Simulation summary

Zn2GaAl2 [P2/m, No. 10] was studied in vdW-DF-cx, where its electronic density of states near the Fermi level (within about 0.2 eV) equals 0.325 states/eV per atom.

Within vdW-DF, Na2ZnSnSTe3 [Cm, No. 8] is found to have an electronic density of states near the Fermi level (within about 0.2 eV) of 0.074 states/eV per atom.

Within vdW-DF-cx, TiMoSSe3 [P3m1, No. 156] (-0.8% biaxial strain in the (0001) plane) is found to have an electronic density of states near the Fermi level (within about 0.2 eV) of 0.294 states/eV per atom.

Within optB88-vdW, Mn3Rh [Pm-3m, No. 221] is found to have an electronic density of states near the Fermi level (within about 0.2 eV) of 1.574 states/eV per atom and an average Fermi velocity of 3.052 10⁵ m/s.

Within DFT (PBEsol), MgAlIn2 [I-4m2, No. 119] (+3% biaxial strain in the (001) plane) is found to have an electronic density of states near the Fermi level (within about 0.2 eV) of 0.405 states/eV per atom, an average Fermi velocity of 12.18 10⁵ m/s and an average of the two in-plane principal stresses (tension taken as positive) of 0.848 GPa.

Within rVV10, 1T-TaS2 is found to have an electronic density of states near the Fermi level (within about 0.2 eV) of 0.548 states/eV per atom and an average Fermi velocity of 4.899 10⁵ m/s.

Fe2Si [P-3m1, No. 164] (+0.5% biaxial strain in the (0001) plane) was studied in DFT-LDA, where its electronic density of states near the Fermi level (within about 0.2 eV) equals 0.687 states/eV per atom, its spin polarisation of the electronic states near the Fermi level equals 32.22 %, its maximum site-projected spin moment equals 2.370 μB, its ΔE vs. the undeformed cell equals 0.858 meV per atom and its average of the two in-plane principal stresses (tension taken as positive) equals 2.783 GPa.

B20 PtAl [P213] was studied in HSE06 hybrid DFT, where its electronic density of states near the Fermi level (within about 0.2 eV) equals 0.160 states/eV per atom.

L12 Ni3Fe [Pm-3m, No. 221] (-1% uniaxial strain along [110]) was studied in DFT (PBEsol), where its electronic density of states near the Fermi level (within about 0.2 eV) equals 0.741 states/eV per atom, its average Fermi velocity equals 2.971 10⁵ m/s, its spin polarisation of the electronic states near the Fermi level equals -57.57 %, its maximum site-projected spin moment equals 2.862 μB, its ΔE vs. the undeformed cell equals 0.988 meV per atom and its applied uniaxial stress (σ > 0 for tension) equals -3.168 GPa. Experimentally, unstrained Ni3Fe (Cu3Au type, Pm-3m) has an ordered moment of 2.99 μB (for Fe, ordered state).

Within OFR2, La2AuAg3 [Pmm2, No. 25] is found to have an electronic density of states near the Fermi level (within about 0.2 eV) of 0.816 states/eV per atom.

Ir3Rh [Pm-3m, No. 221] was studied in N12, where its electronic density of states near the Fermi level (within about 0.2 eV) equals 1.104 states/eV per atom, its isotropically averaged Drude plasma energy equals 9.774 eV and its direction-averaged ρλ equals 3.777 10⁻¹⁶ Ω m².

Within r²SCAN+SOC, Y4AsS3 [I4/mmm, No. 139] (on the lattice of Y4SbS3) is found to have an electronic density of states near the Fermi level (within about 0.2 eV) of 0.422 states/eV per atom.

ZrTiZn [I4mm] (on the lattice of ZrTiAg) was studied in HSE06 hybrid DFT, where its electronic density of states near the Fermi level (within about 0.2 eV) equals 0.784 states/eV per atom and its average Fermi velocity equals 3.824 10⁵ m/s.

Ba2In3Sn [Cm, No. 8] (on the lattice of Sr2In3Sn) was studied in DFT (PBEsol), where its electronic density of states near the Fermi level (within about 0.2 eV) equals 0.468 states/eV per atom, its isotropically averaged Drude plasma energy equals 2.543 eV and its direction-averaged ρλ equals 33.58 10⁻¹⁶ Ω m².

Within LAK, AuSn2Sb [R-3m, No. 166] (+3% biaxial strain in the (0001) plane) is found to have an electronic density of states near the Fermi level (within about 0.2 eV) of 0.419 states/eV per atom, an average Fermi velocity of 9.337 10⁵ m/s, a ΔE vs. the undeformed cell of 7.600 meV per atom and an average of the two in-plane principal stresses (tension taken as positive) of 1.336 GPa.

Within HSE06+D3(BJ), Hf3SSe2Te3 [P3m1, No. 156] (-1.5% biaxial strain in the (0001) plane) is found to have an electronic density of states near the Fermi level (within about 0.2 eV) of 0.148 states/eV per atom and an average of the two in-plane principal stresses (tension taken as positive) of -1.933 GPa.